We ran r²SCAN+rVV10 on the etch step (*Ge)2(*GeH)Si(OH) + H2O(g) → (*Ge)2Si(OH)2 + *GeH2 (H2O breaking the Si-Ge dimer bond) on Si₀.₅Ge₀.₅(100) with Si–OH and Ge–H on every dimer, alternating between the two sides of the row (at the Si that starts bonded to O at 1.66, Ge at 2.39, Ge at 2.39 and Ge at 2.46 Å, whose 2.46 Å bond breaks, 1.22 nm² cell) (remark: its k-points omit Γ, so the gap may be too wide; one random arrangement of the alloy) and found that its energy of the highest occupied state of the initial slab, referenced to vacuum is -4.72 eV and its LUMO level of the slab before the etch step (E_vac = 0) is -3.24 eV.